Computed values

crystal, symmetry, system, expt., theory, remark, surface formation energy [J/m²]
Zn4Ag(001) surface, #12, thickness t = 11.6 Å, -, MACE-MPA-0 (machine-learned potential), -, 0.8
Bi2AgO3F(010) surface, #11, thickness t = 8.9 Å, -, hybrid DFT (HSE06), -, 0.3
Sn2InY2(100) surface, #127, thickness t = 15.4 Å, -, DFT (LDA), doubtful: it includes the strain energy of another functional's geometry, 1.0
Ir5Rh4, Immm, "(001) surface, 11.4 Å film", -, DFT (LDA), doubtful: it includes the strain energy of another functional's geometry, 3.8
CuLi4NCl2(100) surface, #71, thickness t = 9.0 Å, -, DFT (LDA), -, 1.2
Ni2CoSe4(001) surface, #12, thickness t = 15.9 Å, -, BEEF-vdW, doubtful: it includes the strain energy of another functional's geometry, 0.9
CuUAs2(100) surface, #129, thickness t = 5.9 Å, -, hybrid DFT (HSE06), doubtful: it includes the strain energy of another functional's geometry, 1.3
Mg2GaGe, P21/m, "(010) surface, 7.9 Å film", -, hybrid DFT (HSE06), doubtful: it includes the strain energy of another functional's geometry, 0.8
LaPdBi2, P4/nmm, "(101) surface, 8.4 Å film", -, r2SCAN+SOC, -, 0.6
SrSi2-type BaSi2(001) surface, -, thickness t = 8.3 Å, -, DFT (r2SCAN), -, 0.8
VTlCs2Se4(100) surface, #121, thickness t = 12.7 Å, -, r2SCAN+D3(BJ), -, 0.3
ZrO2, Pca21, "(110) surface, 3.6 Å film", "ZrO2 (monoclinic, P21/c): mean surface energy = 1.9 J/m² (surface enthalpy, derived from experimental data)", DFT (LDA), doubtful: it includes the strain energy of another functional's geometry, 1.3